DFT results

compound & system & method & mean in-plane stiffness (2D Young's modulus) [N/m] \\
\hline
BiSbSe$_3$ & sheet & PBE & 62.67 \\
Bi$_2$S$_3$ & sheet & MACE-MPA-0+D3(BJ) (machine-learned potential) & 57.02 \\
HfZrSeSTe$_2$ & sheet & PBEsol & 54.11 \\
ZrS2 & sheet & r²SCAN & 79.05 \\
As & sheet & PBE & 31.65 \\
SnSb$_2$Se$_2$Te$_2$ & sheet & LDA & 79.04 \\
InGaSSe & sheet & PBEsol & 62.12 \\
PbBr$_2$ & sheet & PBE & 14.35 \\
GeTe & sheet & PBE & 37.95 \\
SnSeTe & sheet & PET-OMAD-S (machine-learned potential) & 33.57 \\
NbS$_2$ & sheet & MACE-MPA-0 (machine-learned potential) & 81.38 \\
MoTe$_2$ & sheet & PBEsol & 89.52 \\
PtTe$_2$ & sheet & SevenNet-0 (machine-learned potential) & 4.40 \\
HfS$_2$ & sheet & LDA & 83.62 \\
GeSSe & sheet & PBEsol & 52.74 \\
SnCl$_2$ & sheet & SCAN & 11.11 \\